Task: estimate the harmonic transition-state theory on rev-vdW-DF2 result for the reaction Ir(EtCp)(cod)* → Ir(cod)* + (EtCp)* on Ir(211) precovered with 5.5 H per nm² (1.82 nm² cell, cod: 1,5-cyclooctadiene) (remark: this method missed its lab check on clean surfaces' barriers; the barrier may be far too high, as the path may not begin at the reactant's lowest pose; any barrier to entering the layer is left out; DFT didn't follow the whole path; may be too fast, as any rise to the separated fragments isn't counted).
Answer: base-10 logarithm of the reaction probability per incident gas molecule at 300 °C, if not blocked by the layer -0.7

Task: estimate the r2SCAN on HSE06 geometries result for an Ag–N defect pair (AgZn–NO) in zinc monoxide (charge +3, spin 1/2, about Cs symmetry, nucleus: Zn with 3 O at 1.89 to 1.93 Å, 2.82 Å from the atom with the most spin, mean of 2 alike).
Answer: CQ(⁶⁷Zn) 53.9 MHz and ∫(ρ↑ − ρ↓) dV over the atom's Voronoi cell 0.010 electrons

Task: estimate the PBEsol result for the band of the bend of OH bonded to Si and Zr (one mode per cell) at the reacting site after the step Zr-O-H* + HfCl4 → Zr-O-HfCl3* + HCl (earlier: ZrCl4 binds at O-H and loses Cl as HCl, then H2O replaces the grafted group's Cl with OH, releasing HCl (three times)) on OH-terminated α-cristobalite SiO2(101) with 4.9 single Si-OH groups per nm² (cell covering 1.6 square nanometres) (remark: not checked against measurements; the product may have lower forms; rough, from few k-points).
Answer: infrared band strength per cell, summed over the two in-plane axes 100 km/mol

Q: What does PW6B95-D3(BJ)//ωB97X-D3(BJ) give for the gas-phase oxidative addition of NH3 to RhH(PF3)3 to form RhH2(NH2)(PF3)3 (remark: the same calculation in ωB97M-V missed its lab check on activation energies; the saddle lies below the product)?
A: The enthalpy of activation at 298 K (singlet pathway, from separated reactants) is 136.8 kJ/mol.

Task: estimate the HSE06 result for Ga on Si's site near the interface of amorphous SiO2 on amorphous InGaZnO4 (5.7 Å into the amorphous SiO2 from interface 1, at a site bonded to 4 O) (remark: one site in one model; involves a charge at which the stack's own anions bond to each other; this method missed its lab check).
Answer: defect level (+1/0) above EV of a-InGaZnO4 0.04 eV, EC − Et (+1/0, a-InGaZnO4) 2.58 eV, defect level (+1/0) above EV of a-SiO2 0.80 eV and EC − Et (+1/0, a-SiO2) 6.67 eV

Task: estimate the HSE06 result for an Ag dopant on an Al site (AgAl) in aluminium nitride (charge +1, spin 3/2, about C3v symmetry, nucleus: Al with 4 N at 1.88 to 1.89 Å, 3.14 Å from the atom with the most spin, mean of 3 alike) (remark: the isotropic part lacks core polarization).
Answer: ²⁷Al isotropic hyperfine coupling constant -4.49 MHz and b(²⁷Al) = (A∥ − A_iso)/2 0.38 MHz

Q: What does r2SCAN ΔSCF on r2SCAN+rVV10 geometries give for a C atom (in C8H24N4Ta; bonded to 3 H and N; one of 8 alike) of the adsorbed product of the step O-H* + Ta(NMe2)5 → O-Ta(NMe2)4* + HNMe2 on (010) β-Ga2O3 hydroxylated to 5.8 bridging and 5.8 terminal OH/nm² (surface concentration Γ = 0.73 nm⁻²) (remark: not checked against measurements; the product may have lower forms)?
A: The carbon 1s core-level binding-energy shift relative to C bonded to 3 H and N in gaseous Ta[N(CH3)2]5 is -0.48 eV, the initial-state part of the C 1s shift (relative to C bonded to 3 H and N in gaseous Ta(NMe2)5) is 0.22 eV and the final-state (screening) part of the C 1s shift (relative to C bonded to 3 H and N in gaseous Ta(NMe2)5) is -0.70 eV.

Task: estimate the HSE06 result for a Be–N defect pair (BeB–NB) in h-boron nitride (at the measured lattice, charge 0, spin 1/2, about Cs symmetry, nucleus: Be with 3 N at 1.53 to 1.59 Å, part of the defect, 2.55 Å from the atom with the most spin).
Answer: ⁹Be hyperfine eigenvalue with the smallest magnitude 0.09 MHz, intermediate-magnitude principal ⁹Be hyperfine value 1.51 MHz and ⁹Be hyperfine tensor principal value of greatest absolute size 1.69 MHz

Q: What does LAK on r2SCAN geometries give for a Ga atom (bonded to 4 O; to 6 O without the defect; 2.55 Å from the defect) at an O vacancy (charge 0; the missing O was bonded to 1 In, 2 Ga and 1 Zn; nearest metals Ga at 1.8 Å, In at 1.8 Å, Zn at 2.5 Å, Ga at 2.5 Å and Ga at 3.5 Å) in In-Ga-Zn oxide (amorphous, 3:2:1 metal atomic ratio) (remark: such values missed their lab check; a learned potential made the glass)?
A: The nuclear quadrupole coupling constant C_Q of ⁷¹Ga is -19.6 MHz.

Q: What does r2SCAN with half a core hole give for an O atom (neighbours In at 2.00 Å (which has 4 O), In at 2.12 Å (6 O), In at 2.16 Å (6 O); 2.0 Å from the defect) at an O vacancy (charge +2; the missing O was bonded to 3 In and 1 Zn; nearest metals In at 2.0 Å, Zn at 2.4 Å, In at 2.5 Å, In at 2.6 Å and Zn at 3.2 Å) in amorphous indium zinc oxide with an atomic In:Zn ratio of 2:1 (1 eV smearing, energy calibration from the experimental ZnO peak position) (remark: not checked against measurements; a learned potential made the glass)?
A: The peak absorption cross section at the oxygen K edge (1st peak out of 4) is 1.09 Mb, the oxygen K-edge photoabsorption cross section at peak 2 of 4 is 0.74 Mb, the σ_abs at the 3rd of 4 O K-edge peaks is 0.73 Mb and the O K-edge absorption cross section at the 4th of 4 peaks is 0.45 Mb.

Q: What does r2SCAN+rVV10 give for a gain peak (mostly the bend of CH bonded to two C and Hf; the higher in wavenumber of 2 such) in the infrared difference spectrum (after less before, reacting groups only, field normal to the surface, 20 cm-1 line width) of the step Si-H* + HfCp(NMe2)3 → Si-Hf(C5H5)(NMe2)2* + HNMe2 on H-passivated Si(100)-2×1 surface made up of H–Si–Si–H dimers (cell covering 1.2 square nanometres) (remark: not checked against measurements; the product may have lower forms)?
A: The gain in integrated IR intensity per cell, taken as that of one line of matching height is 5.8 km/mol.

Q: What does r2SCAN give for an O atom (bonded to 1 In and 3 Zn; 3.93 Å from the defect) at interstitial H (charge -1; as a hydroxyl; nearest metals Zn at 2.5 Å, Zn at 2.5 Å, In at 2.6 Å, In at 2.9 Å and In at 3.1 Å) in amorphous indium zinc oxide with an atomic In:Zn ratio of 1:1 (remark: not checked against measurements; a learned potential made the glass; it may ionize in a larger cell; metals trap two of the electrons, and in HSE06 such forms are almost never as stable as charge +1; includes a lasting rearrangement of the glass; without the cell's charged background, about 0.2 eV higher per unit of positive charge; with the core hole its sign may differ)?
A: The initial-state ΔBE(O 1s) vs. the O mean in the defect-free film is -0.11 eV and the defect-induced initial-state shift in the O 1s binding energy of the same atom is -0.02 eV.

Q: What does PBEsol on HSE06 geometries give for a Cl–Zr defect pair (ClO–ZrAl) in sapphire (aluminum(III) oxide) (charge +1, spin 1/2, about C1 symmetry, nucleus: Al with 6 O at 1.84 to 2.00 Å, 3.46 Å from the atom with the most spin)?
A: The ²⁷Al nuclear quadrupole coupling constant (NQCC) is -4.65 MHz and the ∫(ρ↑ − ρ↓) dV over the atom's Voronoi cell is 0.006 electrons.

Q: What does HSE06 give for an In–Li defect pair (In_Hf–Li_i) in m-hafnium(IV) oxide (charge -1, spin 1/2, about C1 symmetry, nucleus: In with 7 O at 2.14 to 2.42 Å and 1 Li at 2.42 Å, part of the defect, 4.95 Å from the atom with the most spin) (remark: this charge is never the stable one; the isotropic part lacks core polarization)?
A: The smallest-magnitude principal value of the ¹¹⁵In hyperfine tensor is 12.3 MHz, the indium-115 hyperfine tensor eigenvalue with the second-largest absolute value is 12.5 MHz and the largest-magnitude principal component of the indium-115 hyperfine interaction is 12.6 MHz.

Task: estimate the r2SCAN+rVV10 on r2SCAN geometries result for one impact of a neutral 25 eV Ar atom on clean W(110) dosed with 7.1 Cl atoms per nm² (incident along the normal, aimed at a point 0.1 Å from the highest atom, which is Cl, on a line that passes 0.08 Å from Cl 1.9 Å above the top and 1.30 Å from W 0.1 Å below the top, slab at 0 K, at the moment of the greatest force on the projectile) (remark: not checked against measurements; one trajectory, not a mean).
Answer: relative potential energy (reference: substrate at rest, projectile far from the surface) 12.37 eV

Task: estimate the ωB97X-D3(BJ) result for the reactant complex (RC) for the ligand-exchange reaction RhHF5 + AlH3 → RhH2F4 + AlH2F in the gas phase (S = 3/2).
Answer: fluorine–aluminum interatomic distance for the additional bond joining the reactants 1.91 Å, Mayer bond order (MBO) of the additional F–Al bond linking the reactants 0.46, sum of Hirshfeld charges on the atoms of the first reactant -0.11 e and net unpaired spin population on the atoms from the first reactant 2.03